Zr-Mn-Ga compound ZrMnGa (No. 74) by r²SCAN → net magnetic moment μ 0.83 μB per atom
La$_4$As$_3$Se (No. 47) by r²SCAN+rVV10 → absorption cross section per particle volume (C$_{abs}$/V) for a small sphere immersed in water, 400 to 700 nm 9.8 μm²/μm³, absorption cross section per particle volume (C$_{abs}$/V) for a small sphere immersed in water, 700 to 1350 nm 6.6 μm²/μm³